First-principles data

With r²SCAN, we obtain for GaRbSbH (P3m1, no. 156) an electronic permittivity by r2SCAN of 8.14.

Calculations on Pt5Nb11 (I-42m, no. 121) with r²SCAN yield a calculated band gap of 0.00 eV.

With GGA-PBEsol, we obtain for ThLiSb (I4/mmm, no. 139) a resistivity at 300 K of a square wire 8 nm wide of 59.8 μΩ cm.

With r²SCAN, we obtain for KGe3TaO9 (P-6c2, no. 188) a hydrostatic piezoelectric coefficient of 0.0 pC/N, a largest piezoelectric shear coefficient of 1.4 pC/N and a largest coupling of a shear thickness vibration of 0.1 %.

Calculations on KTlCl2 (P4/mmm) with optB86b-vdW yield a formation energy of -1.64 eV/atom.

With r²SCAN, from the Fermi surface, we obtain for CoFeV (I4mm, no. 107) a mean plasma frequency of 4.69 eV.

Calculations on Cu3TaSr2P4 (P-3m1, no. 164) with r²SCAN+rVV10 yield a density of 5.69 g/cm³, an energy above competing phases of 70 meV/atom, a cohesive energy of 4.65 eV/atom and a states at Fermi level of 0.04 per eV per atom.

Calculations on IrThSb (F-43m, no. 216) with r²SCAN+rVV10 yield a density of 11.99 g/cm³, an energy above competing phases of -29 meV/atom and a cohesive energy of 6.60 eV/atom.

Calculations on ordered AgBr0.5Cl0.5 (P4mm, no. 99) with r²SCAN yield an electron effective mass of 0.26 m_e.

With HSE, we obtain for Cs2SrCl4 (I4/mmm) a calculated band gap of 6.12 eV.

Calculations on MoZn2O4Br2 (C2, no. 5) with the Bethe-Salpeter equation (on r²SCAN's bands) yield a binding energy of the lowest singlet exciton by the Bethe-Salpeter equation of 1.877 eV, a height of the first bright exciton above the lowest singlet of 247 meV, a total oscillator strength of the first bright exciton of 0.12 per nm³ and a height of the lowest singlet exciton above the lowest triplet of 415.5 meV.

Calculations on BiCdAsBr2 (P3m1) with r²SCAN+D4 yield a density of 5.98 g/cm³ and an energy above competing phases of 50 meV/atom.